With DFT-r2SCAN, we obtain for the 193Ir Mössbauer spectrum of hafnium iridium antimonide (Hf₆IrSb₂) [P6̄2m] an isomer shift at Ir nuclei with respect to a metallic Ir absorber of 2.52 mm/s.